Simulation summary

monoclinic LaRuSn intermetallic (space group C2/m) was studied in r²SCAN, where its interband imaginary permittivity ε″ at 0.5 eV equals 36, its interband imaginary permittivity ε″ at 0.75 eV equals 27, its interband imaginary permittivity ε″ at 1 eV equals 25, its interband imaginary permittivity ε″ at 1.25 eV equals 22, its interband imaginary permittivity ε″ at 1.5 eV equals 25 and its interband imaginary permittivity ε″ at 2 eV equals 22.